Calculated properties

When SrCoSi<sub>2</sub>O<sub>6</sub> in No. 15 is calculated with GGA-PBEsol, the volume is 11.4 Å³ per atom.
When cadmium manganite in No. 88 is calculated with r²SCAN, the magnetic moment is 0.00 μB per atom.
When α-tellurium dioxide in No. 92 is calculated with r2SCAN+rVV10, the density is 6.06 g/cm³, the energy above competing phases is -64 meV/atom and the cohesive energy is 3.85 eV/atom. In the lab, it shows a density of 5990 kg/m³ (tetragonal 422) and a cohesive energy of 3.57 eV per atom (heats of formation).
When LiLa2RuO6 in P21/c is calculated with r²SCAN, the density is 6.51 g/cm³, the energy above competing phases is -50 meV/atom and the cohesive energy is 5.99 eV/atom.
We ran r²SCAN on CuInF6 in R-3 and found that its volume is 12.5 Å³ per atom.
When CsNdTe<sub>2</sub> in No. 166 is calculated with r2SCAN+rVV10, the formation energy is -1.68 eV per atom.
We ran r2SCAN+rVV10 on LaPtSb in No. 186 and found that its formation energy is -1.28 eV per atom.
When SrCaMn<sub>4</sub>N<sub>4</sub> in No. 164 is calculated with r2SCAN+rVV10, the volume is 13.1 Å³ per atom.
We ran r2SCAN+rVV10 on NH<sub>4</sub>WCl<sub>4</sub> in No. 5 and found that its formation energy is -0.83 eV per atom.
When KLuO<sub>2</sub> in No. 166 is calculated with HSE, the theoretical band gap is 5.43 eV.
When ZrTi<sub>2</sub>N<sub>3</sub>I<sub>3</sub> in No. 11 is calculated with r2SCAN+rVV10, the formation energy is -1.47 eV per atom.
When HfMnH<sub>3</sub> in No. 63 is calculated with r²SCAN, the formation energy is -0.28 eV per atom.
We ran r²SCAN on LuHfAsSe in No. 160 and found that its theoretical band gap is 0.00 eV.
When La2YCu3O8 in P4/mmm is calculated with r²SCAN, the largest atomic moment is 0.70 μB, the magnetisation is 0.00 T and the lead of parallel spins over the best other order is -52 meV per magnetic atom.
When NaZnSb in P4/nmm is calculated with HSEsol, the density is 4.88 g/cm³ and the energy above competing phases is 7 meV/atom.
We ran r²SCAN on UNiC<sub>2</sub> in No. 38 and found that its formation energy is -0.15 eV per atom.